We ran r²SCAN on the Mo_Cu-B_i pair in Cu [Fm-3m] (108-atom host supercell) (remark: not checked against measurements; the lone B has another site of nearly the same energy; only an order of magnitude, with no vibrational entropy) and found that its common logarithm of the equilibrium pair formation constant at 100 °C (pairs over the product of unbound solutes, each normalised per host atom, at infinite dilution) is 9.5 and its common logarithm of the equilibrium pair formation constant at 400 °C (pairs over the product of unbound solutes, each normalised per host atom, at infinite dilution) is 5.7.